monoclinic AuCuSr2 in P2_1/m, (010) slab, 8.9 Å thick layer
functional: r2SCAN+SOC
E_vac − EF: 2.7 eV

tetragonal CSb2Ti4 in I4/mmm, (001) slab, 14.0 Å thick layer
functional: HSE06
E_vac − EF: 3.7 eV

AgMg6Pt5, (001)-oriented slab, t_film ≈ 14 Å, surface ∥ parent {101}_tet
functional: HISS
E_vac − EF: 4.3 eV

tetragonal Ba2O4Sc in I4/mmm, (100) slab, 10.3 Å thick layer
functional: WC
E_vac − EF: 4.1 eV

hexagonal B4CaSc in P6/mmm, (11-20) slab, 9.5 Å thick layer
functional: optB86b-vdW
E_vac − EF: 3.3 eV

ThCr2Si2-type As2BaRu2 in I4/mmm, (101) slab, 11.8 Å thick layer
functional: vdW-DF
E_vac − EF: 3.9 eV

monoclinic Ba4Ca3Sr2 in C2/m, (010) slab, 7.0 Å thick layer
functional: PBEsol
E_vac − EF: 2.5 eV

trigonal Co2Ge2NiPd in P3m1, (11-20) slab, 4.0 Å thick layer
functional: r²SCAN
E_vac − EF: 4.6 eV